We ran HSE03 on ZnTlGaSe2Te2 (space group C2) (on the lattice of ZnInGaSe2Te2) and found that its electron effective mass is 0.19 mₑ.
When Ag2AlGaSe4 (space group I-4) (+1.6% biaxial strain in the (001) plane) is calculated with r²SCAN, the electron effective mass is 0.13 mₑ.
We ran GGA-PBEsol on CdZn5S6 (space group #146) (ε_[11-20] = +4.5%, uniaxial) and found that its electron effective mass is 0.16 mₑ.
We ran r²SCAN on PbZn3SSe3 (space group #25) (ε_[010] = +0.5%, uniaxial) and found that its electron effective mass is 0.28 mₑ.